According to HSE06+rVV10 on r²SCAN+rVV10 geometries, one magnesium atom on an unsupported, defect-free monolayer of GaS (remark: the same calculation in r2SCAN+rVV10 missed its lab check; the highest hop lies on one face, not in the crossing) has an energy relative to the free atom (at the transition state for passing through) of 1.28 eV.

According to rev-vdW-DF2 on r²SCAN+rVV10 geometries, a single Br atom on suspended graphene containing a 21.8° pentagon-heptagon tilt grain boundary (remark: r2SCAN+rVV10 missed the one such barrier measured; bonds of the sheet break open; partly strain, at r2SCAN+rVV10's lattice constant) has an energy relative to the free atom (at the transition state for passing through) of 9.18 eV, an energy relative to ½ Br2 (at the transition state for passing through) of 10.42 eV and an energy relative to an adatom on the pristine sheet (at the transition state for passing through) of 10.04 eV.

According to HSE06+rVV10 on r²SCAN+rVV10 geometries, lone cesium atom on a free-standing one-layer 1T-HfS₂ membrane with one missing S atom in the top face (remark: the same calculation in r2SCAN+rVV10 missed its lab check; may not be converged) has an energy relative to the free atom (at the transition state for passing through) of 3.21 eV and an energy relative to an adatom on the pristine sheet (at the transition state for passing through) of 6.10 eV.

At the HSE06-D3(BJ) on r²SCAN+rVV10 geometries level, one Cl atom on free-standing pristine graphene (remark: r2SCAN+rVV10 missed the one such barrier measured; bonds of the sheet break open; partly strain, at r2SCAN+rVV10's lattice constant) shows an energy relative to the free atom (at the transition state for passing through) of 13.36 eV and an energy relative to ½ Cl2 (at the transition state for passing through) of 14.67 eV.

At the rev-vdW-DF2 on r²SCAN+rVV10 geometries level, single Nb atom on free-standing monolayer 1H-MoTe₂ with one Te of the top layer substituted by O (remark: the same calculation in r2SCAN+rVV10 missed its lab check; the top is a crossing of two electronic states) shows an energy relative to the free atom (at the transition state for passing through) of -1.59 eV and an energy relative to an adatom on the pristine sheet (at the transition state for passing through) of 0.81 eV.

At the rev-vdW-DF2 on r²SCAN+rVV10 geometries level, a single S atom on pristine freestanding graphene (remark: r2SCAN+rVV10 missed the one such barrier measured; bonds of the sheet break open; partly strain, at r2SCAN+rVV10's lattice constant) shows an energy relative to the free atom (at the transition state for passing through) of 8.36 eV.

According to RPBE-D3(0) on r²SCAN+rVV10 geometries, one silicon atom on suspended defect-free monolayer 1H-WSe₂ (remark: r2SCAN+rVV10 missed the one such barrier measured; bonds of the sheet break open; new bonds form within the sheet; partly strain, at r2SCAN+rVV10's lattice constant) has an energy relative to the free atom (at the transition state for passing through) of 0.42 eV.

At the RPBE on r²SCAN+rVV10 geometries level, one Y atom on substrate-free graphene with a V_6 hole (one C6 ring removed) and one F attached to each of its 6 rim atoms (remark: the same calculation in r2SCAN+rVV10 missed its lab check) shows an energy relative to the free atom (at the transition state for passing through) of -1.29 eV and an energy relative to an adatom on the pristine sheet (at the transition state for passing through) of -0.34 eV.